Computed values

At the PBEsol0 level, MnSO4 [Cmcm] shows a calculated band gap of 5.65 eV.

According to HSE06 hybrid DFT, the (110) facet of Ge₃Ni₂Zr₂ [Cmcm] (7.6-Å-thick slab) has a calculated band gap of 0.00 eV.

At the HSE06 hybrid DFT level, the (112̄0) facet of CoCuIrRh [P3m1] (4.0-Å-thick slab) shows a calculated band gap of 0.00 eV.

According to HSE06 hybrid DFT, the (101̄0) facet of AsCoNi [P6̄2m] (20.8-Å-thick slab) has a calculated band gap of 0.00 eV.